Simulation summary

At the PBE level, PbGe9 (space group Imm2, orthorhombic) (remark: doubtful) shows a density of states within about 0.2 eV of the Fermi energy of 0.079 states/eV per atom.

At the PBEsol level, NbFeCoSi (space group F-43m, cubic) (ε_[110] = -3%, uniaxial) shows a density of states within about 0.2 eV of the Fermi energy of 0.331 states/eV per atom, a Fermi velocity averaged over the Fermi surface of 2.471 10⁵ m/s, a spin polarization near the Fermi level of 76.11 %, a max. atomic spin moment ms of 1.082 μ_B, an energy difference ΔE with respect to the unstrained lattice of 7.969 meV per atom and a uniaxial stress (tension positive) of -6.721 GPa.

At the PBE level, ordered Nb0.5Ta0.5Al3 (space group C2/m, monoclinic) (biaxially strained by +2% in the (001) plane, cell otherwise fixed) shows a density of states within about 0.2 eV of the Fermi energy of 0.152 states/eV per atom, an energy difference ΔE with respect to the unstrained lattice of 11.81 meV per atom and a half-trace of the in-plane stress tensor (compression negative) of 5.756 GPa.

According to PBE, hexagonal nickel(II) sulfide has a density of states within about 0.2 eV of the Fermi energy of 0.665 states/eV per atom and a Fermi velocity averaged over the Fermi surface of 3.321 10⁵ m/s.

At the PW91 level, YRu3Si2 (space group P6/mmm) shows a density of states within about 0.2 eV of the Fermi energy of 0.916 states/eV per atom.

At the PBEsol level, AgCuCoSn (space group F-43m, cubic) shows a density of states within about 0.2 eV of the Fermi energy of 0.688 states/eV per atom, a Fermi velocity averaged over the Fermi surface of 4.584 10⁵ m/s, a spin polarization near the Fermi level of -30.72 % and a max. atomic spin moment ms of 0.606 μ_B.

At the r²SCAN level, β-lithium aluminide ((111) in-plane biaxial strain of -1%) shows a density of states within about 0.2 eV of the Fermi energy of 0.132 states/eV per atom, an energy difference ΔE with respect to the unstrained lattice of 1.368 meV per atom and a half-trace of the in-plane stress tensor (compression negative) of -1.412 GPa.

At the PBE level, fcc iron (space group Fm-3m, cubic) (remark: not the ground state) shows a density of states within about 0.2 eV of the Fermi energy of 1.466 states/eV per atom, a Fermi velocity averaged over the Fermi surface of 3.760 10⁵ m/s, a spin polarization near the Fermi level of 16.13 %, a Hill-averaged shear modulus GH of 141.0 GPa, a Hill-averaged Young's modulus of 346.9 GPa and an elastic stiffness coefficient c11 of 339.5 GPa. In experiments on it, the Young's modulus is 120 GPa (austenite (fcc), 1185 K, dynamic technique) and the C11 is 154 GPa (fcc, 1428 K). In experiments on Fe (α bcc, Im-3m), the shear modulus is 82 GPa.

At the LDA level, WCoGe (space group P-62m, hexagonal) (at the lattice parameters of WPdGe) shows a density of states within about 0.2 eV of the Fermi energy of 1.279 states/eV per atom, a spin polarization near the Fermi level of -21.56 % and a max. atomic spin moment ms of 0.750 μ_B.

At the PBEsol level, LaYTi2O6 (space group I-42m, tetragonal) shows a density of states within about 0.2 eV of the Fermi energy of 0.528 states/eV per atom.

At the r²SCAN level, Hf2NbN2 (space group R3m, rhombohedral) (at the lattice parameters of Hf2ZrN2) (remark: doubtful: the average over energy may be far from the value at the Fermi level itself, and can even change the other way) shows a density of states within about 0.2 eV of the Fermi energy of 0.378 states/eV per atom.

According to r²SCAN, beta-cobalt aluminide has a density of states within about 0.2 eV of the Fermi energy of 0.360 states/eV per atom, a Fermi velocity averaged over the Fermi surface of 3.275 10⁵ m/s, a Hill-averaged shear modulus GH of 134.1 GPa, a Hill-averaged Young's modulus of 328.7 GPa, an elastic stiffness coefficient c11 of 333.2 GPa and an elastic stiffness coefficient c12 of 132.6 GPa. In experiments on it, the Young's modulus is 294 GPa (B2).